First-principles data

1. TlAgMnSnCl₆ in R3: DFT-LDA total magnetic moment per atom 0.50 Bohr magnetons per atom
2. Cr₂TiW₂N₅ in P3m1, ε_biax = +2% in the (0001) plane, all other strains zero: DFT (PBEsol) total magnetic moment per atom 0.18 Bohr magnetons per atom
3. Sr₃TiFe₂O₉ in P4/mmm, +1.6% uniaxial strain parallel to [110]: DFT-LDA total magnetic moment per atom 0.44 Bohr magnetons per atom
4. MnIn₁₂ in Im3̄: r2SCAN meta-GGA total magnetic moment per atom 0.30 Bohr magnetons per atom
5. PtV₂Ge₄ in R3̄m: DFT (PBEsol) (remark: doubtful: it relaxed to a cell whose proportions differ from the given one's by over 8%) total magnetic moment per atom 0.04 Bohr magnetons per atom
6. Cs₃FeS₄ in I4/mmm: vdW-DF-C09 (remark: not the ground state) total magnetic moment per atom 0.51 Bohr magnetons per atom
7. InNiF₆ in R3̄, AFM, alternating (101̄0) planes: DFT (PBEsol) total magnetic moment per atom 0.00 Bohr magnetons per atom
8. W₂V₂STe₇ in P3m1, under biaxial strain of +1% in the (0001) plane: rev-vdW-DF2 total magnetic moment per atom 0.15 Bohr magnetons per atom